Simulation summary

atomic Cl adsorbed on α-cristobalite SiO2(101) with 4.9 single silanols per nm², coverage of 0.61 × 10¹⁴ cm⁻²; r²SCAN+rVV10; shortest Cl_ads–O_surf bond distance: 2.43 Å; shortest donor-H-to-acceptor distance in O-H···Cl hydrogen bonds from the surface: 2.24 Å